orthorhombic chromium tetraboride [Immm] / r2SCAN, with independent particles / thin-film extinction coefficient (k) at λ = 365 nm 2.76 / Re(ñ) of the film at 365 nm 3.40
orthorhombic ScHf2Ir2PtSnBiTe [Imm2] / r2SCAN with the gap of HSE06, with independent particles / thin-film extinction coefficient (k) at λ = 365 nm 2.46 / Re(ñ) of the film at 365 nm 3.94